DFT results

[SG4] ordered Cs0.5Rb0.5LiSe in No. 99: bulk elastic modulus = 20 GPa
[PET-OMat-S (machine-learned potential)] Al3AsSb2 in No. 186: bulk elastic modulus = 53 GPa
[DFT-PBEsol] ordered Mg0.5Zn0.5Se in No. 166: bulk elastic modulus = 73 GPa
[MACE-MPA-0 (machine-learned potential)] RhCu3Ag in Cm: bulk elastic modulus = 132 GPa
[PET-OMat-S (machine-learned potential)] ZnBeTe2 in No. 8: bulk elastic modulus = 49 GPa
[rVV10] AuPSe4 in No. 2: bulk elastic modulus = 18 GPa
[hybrid DFT (HSE06)] Ca3Si5 in No. 189: bulk elastic modulus = 53 GPa
[PET-OMat-S (machine-learned potential)] Ta3NbV6Al2 in R3m: bulk elastic modulus = 171 GPa
[SevenNet-l3i5 (machine-learned potential)] SnPb2SrTe4 in No. 10: bulk elastic modulus = 34 GPa
[DFT-PBEsol] CrMn2Pt in P4/mmm (remark: doubtful): bulk elastic modulus = 183 GPa
[PET-OMat-S (machine-learned potential)] ordered HgS0.4Te0.6 in No. 160: bulk elastic modulus = 37 GPa
[vdW-DF-C09] Al2Co in No. 225: bulk elastic modulus = 122 GPa
[DFT-PBEsol] B2NP in No. 115: bulk elastic modulus = 237 GPa
[PET-MAD-S 1.6 (machine-learned potential)] Tl3In5S4 in P3m1: bulk elastic modulus = 28 GPa
[DFT-PBEsol] ordered ZrS1.75Te0.25 in No. 160: bulk elastic modulus = 40 GPa
[PET-OMat-S (machine-learned potential)] OsMn5V4 in No. 65: bulk elastic modulus = 188 GPa
[PET-MAD-S 1.6 (machine-learned potential)] Ga3In3Sb2As2P2 in No. 8: bulk elastic modulus = 57 GPa
[DFT-PBEsol] Ga2Al2YSr in No. 44: bulk elastic modulus = 66 GPa
[DFT-PBEsol] Au2CdGeSe2S2 in P1: bulk elastic modulus = 26 GPa
[SevenNet-0 (machine-learned potential)] Ta3TiV2Cu2 in Pmm2: bulk elastic modulus = 175 GPa
[MACE-MPA-0+D3(BJ) (machine-learned potential)] Sr2YNbO6 (strontium yttrium niobate) in No. 12: bulk elastic modulus = 135 GPa
[PET-MAD-S 1.6 (machine-learned potential)] AlIr2NbSr in No. 119: bulk elastic modulus = 124 GPa
[PET-MAD-S 1.6 (machine-learned potential)] BiAgFr2Cl6 in No. 225: bulk elastic modulus = 29 GPa
[PET-MAD-S 1.6 (machine-learned potential)] SnAu2BaSe4 in No. 23: bulk elastic modulus = 32 GPa
[MACE-MPA-0 (machine-learned potential)] ZnCu2Au in No. 119: bulk elastic modulus = 126 GPa
[DFT-PBEsol] Cd2SrCs2S4 in No. 12: bulk elastic modulus = 27 GPa
[HISS] MoNi in P4/mmm: bulk elastic modulus = 278 GPa
[DFT-PBEsol] Al3Pd2Sc3Si in No. 189: bulk elastic modulus = 110 GPa
[DFT-PBEsol] ThSrF6 in No. 148: bulk elastic modulus = 46 GPa
[PET-OMAD-S (machine-learned potential)] Na3AgBr3I in Pm-3m: bulk elastic modulus = 24 GPa
[DFT-PBEsol] Ba2TaO4 in I4/mmm: bulk elastic modulus = 129 GPa
[DFT-PBEsol] La2SiO5 (lanthanum oxyorthosilicate) in No. 141: bulk elastic modulus = 125 GPa